{"formula": "CHCCHCC(a) → CCCHCC(a) + H(a) on CoAl(110)-Al/Co", "xc": "RPBE//rev-vdW-DF2", "activation barrier from the adsorbed reactant [eV]": 1.09}
{"formula": "dissociation of adsorbed CHCC into adsorbed CH and C2 on Si-terminated C49 TiSi2(021) (lattice parameters a < c < b)", "xc": "RPBE//rev-vdW-DF2", "activation barrier from the adsorbed reactant [eV]": 1.60}
{"formula": "elementary step NH2NH* → NHNH* + H* on the N-terminated (10-11) surface of ε-phase TaN", "xc": "r2SCAN+rVV10//rev-vdW-DF2", "remark": "the same calculation in rev-vdW-DF2 missed its lab check", "activation barrier from the adsorbed reactant [eV]": 0.53}
{"formula": "the reaction Al(iPr-amd)I* → Al(iPr-amd)* + I* on Al-terminated θ-CuAl2(001)", "case": "iPr-amd: N,N'-diisopropylacetamidinate", "xc": "rev-vdW-DF2", "remark": "this method missed its lab check", "activation barrier from the adsorbed reactant [eV]": 0.34}
{"formula": "dissociation of adsorbed AlF into adsorbed Al and F on Rh(111)", "xc": "optB88-vdW//rev-vdW-DF2", "remark": "the same calculation in rev-vdW-DF2 missed its lab check", "activation barrier from the adsorbed reactant [eV]": 2.25, "energy of the transition state relative to the gas-phase reactant [eV]": -0.88}
{"formula": "the reaction Ru(dmbd)(CO)3* → Ru(CH3C(CH2)C(CH2)CH2)(CO)3* + H* on Ru(10-15)", "case": "dmbd: 2,3-dimethylbutadiene", "xc": "r2SCAN+rVV10//rev-vdW-DF2", "remark": "the same calculation in rev-vdW-DF2 missed its lab check; it probably has a faster way to split; only an estimate, as no saddle converged", "activation barrier from the adsorbed reactant [eV]": 0.49, "energy of the transition state relative to the gas-phase reactant [eV]": -4.28}
{"formula": "dissociation step *CCHCH(O)CHC → *CCHCHO + *CHC on the (111) facet of Ir", "xc": "r2SCAN+rVV10//rev-vdW-DF2", "remark": "the same calculation in rev-vdW-DF2 missed its lab check", "activation barrier from the adsorbed reactant [eV]": 0.90}
{"formula": "the reaction Al(CH3CH(CH2)CH3)F2* → Al(CH3CH(CH2)CH3)F* + F* on Al-terminated Al3Ti(110)", "xc": "rev-vdW-DF2", "remark": "this method missed its lab check", "activation barrier from the adsorbed reactant [eV]": 0.61, "energy of the transition state relative to the gas-phase reactant [eV]": -1.38}
{"formula": "CHC(a) → CH(a) + C(a), NiSi(111), Ni/Si termination", "xc": "rev-vdW-DF2", "remark": "this method missed its lab check; the saddle has no imaginary mode on a rigid slab; the surface itself rearranges; the barrier may be too low, as DFT didn't follow the whole path", "activation barrier from the adsorbed reactant [eV]": 1.59}
{"formula": "RhH(PF3)* → RhH* + PF3* reaction on silicon-terminated MnP-type RhSi(011) (axes b < a < c)", "xc": "r2SCAN+rVV10//rev-vdW-DF2", "remark": "the same calculation in rev-vdW-DF2 missed its lab check", "activation barrier from the adsorbed reactant [eV]": 1.61}
{"formula": "elementary step COH* + * → CO* + H* on Ni(111)", "xc": "optB88-vdW//rev-vdW-DF2", "remark": "the same calculation in rev-vdW-DF2 missed its lab check", "activation barrier from the adsorbed reactant [eV]": 0.99}
{"formula": "elementary step HCHO* + * → CH2* + O* on NiSi2(111) with Si termination", "xc": "optB88-vdW//rev-vdW-DF2", "remark": "the same calculation in rev-vdW-DF2 missed its lab check", "activation barrier from the adsorbed reactant [eV]": 0.98, "energy of the transition state relative to the gas-phase reactant [eV]": -0.55}